Calculated properties

Within r²SCAN, MgZn2-type DyOs2 is found to have a reflectance at 450 nm of 58 %, a reflectance at 550 nm of 62 %, a reflectance at 633 nm of 64 % and a reflectance at 650 nm of 63 %.